First-principles data

compound	space group	case	theory	remark	result
I₂La	I4/mmm	DFT-r2SCAN optimised crystal structure	r2SCAN + SOC + Boltzmann transport with a constant mean free path	the same calculation in r2SCAN missed its lab check; without dispersion, so weakly bound layers or chains may lie too far apart; the mean Hall coefficient's sign depends on the scattering that is assumed; so anisotropic that a polycrystal's value can lie far from the mean; numerically unsure, as it hardly conducts in one direction	ordinary Hall effect (OHE) coefficient in a weak a-axis magnetic field at 295 K (negative for electrons) 4.24 ×10⁻¹⁰ m³/C; ordinary Hall coefficient R_0 in the low-field limit (T = 295 K, H ∥ c, negative for electrons) 6.24 ×10⁻¹⁰ m³/C; low-field ordinary Hall constant at 295 K, averaged over field directions (positive if hole-like) 4.91 ×10⁻¹⁰ m³/C
B20 GeRh	P2₁3	DFT-r2SCAN optimised crystal structure	LAK + Boltzmann transport with a constant relaxation time	the same calculation in r2SCAN missed its lab check on Hall coefficients for a constant mean free path; the mean Hall coefficient's sign depends on the scattering that is assumed	normal Hall coefficient at 295 K (low field, negative for n-type conduction) 11.7 ×10⁻¹⁰ m³/C
Ca₆Cu₂Sn₇	C2/m	r2SCAN-optimized geometry with lattice parameters b < c < a	HSE06 + Boltzmann transport with a constant mean free path	the same calculation in r2SCAN missed its lab check; so anisotropic that a polycrystal's value can lie far from the mean; numerically unsure, as it hardly conducts in one direction	low-field ordinary Hall constant at 295 K, averaged over field directions (positive if hole-like) 11.5 ×10⁻¹⁰ m³/C
D022 Al3V	I4/mmm	r2SCAN structure	r2SCAN + Boltzmann transport with a constant mean free path	this method missed its lab check; the mean Hall coefficient's sign depends on the scattering that is assumed; the bands' parts of the mean Hall coefficient nearly cancel, so unequal scattering could change even its sign	ordinary Hall effect (OHE) coefficient in a weak a-axis magnetic field at 295 K (negative for electrons) -5.58 ×10⁻¹⁰ m³/C; ordinary Hall coefficient R_0 in the low-field limit (T = 295 K, H ∥ c, negative for electrons) 64.4 ×10⁻¹⁰ m³/C; low-field ordinary Hall constant at 295 K, averaged over field directions (positive if hole-like) 17.7 ×10⁻¹⁰ m³/C